Compound & Space group & Case & lab value & Functional & Remark & Result \\
\hline
MoRu$_8$ & I4/mmm, #139 & (411) surface plane & - & DFT-r2SCAN & - & work function 4.55 eV \\
NdCu3Fe4O12 & Im-3 & - & - & r²SCAN+U & 4f levels left out & calculated Kane energy at the minimum direct band gap 0.21 eV; calculated absorption onset relative to the band gap 0.04 eV; birefringence at a wavelength of 589 nm 0.000; refractive index at 589 nm 2.24 \\
orthorhombic GdMnGe2O7 & Cmme, No. 67 & - & - & r²SCAN+U & - & phonon mean free path at 50% cumulative lattice thermal conductivity at 300 K (BTE, r2SCAN+U) 50.0 nm; 4-phonon to total scattering rate ratio τ$_{4ph}$⁻¹/τ$_{tot}$⁻¹ for heat-carrying modes (phonon BTE, r2SCAN+U, 300 K) 5.3 % \\
BeCu$_2$GeTe$_4$ & I$\bar{4}$, #82 & temperature: 300 & - & DFT-HSE06 & - & phonon thermal conductivity along c at 300 K from Boltzmann transport calculations with the HSE06 hybrid functional 9.90 W/mK \\
Au$_3$Ga$_5$Sc$_2$ & Cmc2$_1$, #36 & - & - & DFT-r2SCAN & - & B$_0$ 109 GPa \\
NiTiF6 & R-3 & - & - & DFT-HSE06 & - & calculated E$_{gap}$ 5.04 eV \\
kyawthuite (BiO$_4$Sb) & - & - & - & r²SCAN+rVV10 & - & density ρ 8.48 g/cc; ΔE vs. competing phases -81 meV atom⁻¹; atomisation energy per atom 4.38 eV/atom \\
OTi$_4$Zn$_2$ & C2/m, #12 & - & - & DFT-r2SCAN & - & magnetic moment 0.00 μB/atom \\
Ba4Lu6O13 & Iba2 & - & - & DFT-r2SCAN & - & clamped-ion dielectric permittivity ε(∞) 3.89; lowest zone-center optical phonon frequency 46 cm-1; ω$_{max}$(Γ) with LO–TO splitting 746 cm-1 \\
C14 Fe$_2$Sc & - & (10$\bar{1}$2) surface plane & - & DFT-r2SCAN & - & work function 3.30 eV \\
Ba4Zr3O10 & I4/mmm & - & - & Boltzmann equation in r²SCAN & - & proportion of κ$_L$ due to wave-like phonon tunnelling at 300 K (Boltzmann equation, r2SCAN) 18.03 %; lattice thermal conductivity anisotropy ratio κ$_{max}$/κ$_{min}$ at 300 K (BTE, r2SCAN) 1.72; lowest directional κ$_L$ at 300 K (r2SCAN) 2.06 W/mK; mean fractional phonon linewidth at T = 300 K from r²SCAN Boltzmann transport calculations 4.62 %; isotropic average of the lattice thermal conductivity tensor at 300 K (Boltzmann transport, r2SCAN meta-GGA) 3.05 W/mK \\
Mo$_2$O$_3$ & R$\bar{3}$c, #167 & - & - & r²SCANh & - & calculated E$_{gap}$ 0.20 eV \\
Li$_2$S$_4$SiSn & I$\bar{4}$2m, #121 & - & - & DFT-r2SCAN & - & density ρ 3.01 g/cc; ΔE vs. competing phases 31 meV atom⁻¹; atomisation energy per atom 3.86 eV/atom \\
CuMg2InS4 & Pmn21 & - & - & DFT-r2SCAN & - & density ρ 3.35 g/cc; ΔE vs. competing phases 28 meV atom⁻¹; atomisation energy per atom 3.82 eV/atom \\
Al$_3$CuHf$_2$ & R$\bar{3}$m, #166 & - & - & DFT-r2SCAN & - & plasma frequency anisotropy ω$_p$,mid/ω$_p$,max along the principal axes 0.99; solar absorptance of a flat surface 45 %; T$_{vis}$ (daylight, 10 nm thick film) 23 %; LSPR quality factor −ε′/ε″ (λ = 633 nm) 0.00; reflectivity R(λ = 633 nm) 48 %; 633 nm reflectivity contrast between light polarizations 4 points \\
Fe$_7$Ga & P4/mmm, #123 & - & - & r²SCAN+rVV10 & - & mean imaginary relative permittivity ε″ due to interband transitions in the 800–2500 nm range 37.5; volume-normalized absorption cross-section of a small spherical particle in water, averaged over λ = 700–1350 nm 5.3 μm² per μm³; volume-normalized absorption cross-section of a small spherical particle in water, averaged over λ = 400–700 nm 15.5 μm² per μm³ \\
Ba$_3$O$_9$Sc$_4$ & R$\bar{3}$, #148 & - & - & MPB, on r²SCAN with the gap of HSE06 & - & minimum wavelength for anomalous GVD in a waveguide 603 nm \\
AlNY$_3$ & Pm$\bar{3}$m, #221 & - & - & DFT-r2SCAN & - & degree of cancellation of the positive thermal expansivity contribution by negative-γ phonon modes at T = 300 K (r2SCAN meta-GGA) 0.00 %; r2SCAN full-QHA average linear CTE at 300 K 8.6 ppm/°C \\
AcSi$_3$ & P6$_3$/mmc, #194 & - & - & DFT-r2SCAN & - & elastic shear modulus 46 GPa; Young's modulus 115 GPa \\
AgAl$_2$CuS$_4$ & I$\bar{4}$, #82 & - & - & r²SCAN+rVV10 & - & density ρ 3.76 g/cc; ΔE vs. competing phases 15 meV atom⁻¹; atomisation energy per atom 4.31 eV/atom \\
Mg$_4$SeTe$_3$ & P$\bar{4}$3m, #215 & - & - & r²SCAN+rVV10 & - & cell volume per atom 31.4 Å^3/atom \\
Ga$_3$In$_2$ & R$\bar{3}$m, #166 & - & - & DFT-r2SCAN & - & charge-current spin polarization P$_j$ (majority spin positive) 0.00 %; minimum directional plasma frequency 7.53 eV; plasma frequency maximized over polarization directions 8.63 eV; resistivity × mean free path (ρλ) 8.9 10⁻¹⁶ Ω m²; resistivity times electron mean free path along the axis where the product is smallest 8.3 10⁻¹⁶ Ω m²; (ρλ)_max (worst axis) 10.3 10⁻¹⁶ Ω m² \\
CaHf$_3$N$_4$ & P6$_3$/mmc, #194 & (10$\bar{1}$0) surface plane & - & DFT-r2SCAN & - & work function 2.59 eV \\
BiSbTe$_3$ & R3m, #160 & - & BiSbTe3 (R-3m): thermal conductivity = 1 W/(m K) (lattice part, p-type) & Boltzmann equation in r²SCAN+rVV10 & - & proportion of κ$_L$ due to wave-like phonon tunnelling at 300 K (Boltzmann equation, r2SCAN) 7.56 %; lattice thermal conductivity anisotropy ratio κ$_{max}$/κ$_{min}$ at 300 K (BTE, r2SCAN) 2.95; 300 K lattice thermal conductivity (LTC) in the lowest-κ direction from r2SCAN Boltzmann transport calculations 0.63 W/mK; mean fractional phonon linewidth at T = 300 K from r²SCAN Boltzmann transport calculations 2.77 %; isotropic average of the lattice thermal conductivity tensor at 300 K (Boltzmann transport, r2SCAN meta-GGA) 1.44 W/mK \\
HfO$_6$SbSc & P312, #149 & (0001) surface plane & - & DFT-r2SCAN & - & ionization potential 8.52 eV \\
SbTeY & P4/nmm, #129 & - & - & r²SCAN+rVV10 & - & formation energy from the elements -1.32 eV/atom \\
S$_4$SiSr$_2$ & P2$_1$, #4 & - & - & DFT-r2SCAN & - & high-frequency dielectric constant ε$_∞$ (r2SCAN) 4.34 \\
HfLi$_2$O$_6$W & R3, #146 & - & - & DFT-PBEsol & - & formation energy from the elements -2.63 eV/atom \\
Ca3Sn2O7 & Cmc21 & - & - & DFT-HSE06 & - & calculated smallest direct gap 4.56 eV; calculated SOC-corrected band gap 4.53 eV \\
B$_3$C$_4$Tm$_4$ & P$\bar{1}$, #2 & (110) surface plane & - & DFT-r2SCAN & - & work function 3.08 eV \\
Ca$_2$In$_2$S$_4$Se & P$\bar{3}$m1, #164 & - & - & TASK & - & calculated TASK band gap indirectness (E$_{dir}$ − E$_g$) 0.00 eV \\
BaCu$_2$O$_2$ & I4$_1$/amd, #141 & (110) surface plane & - & r²SCAN+rVV10 & - & E$_{surf}$ 0.98 J/m^2 \\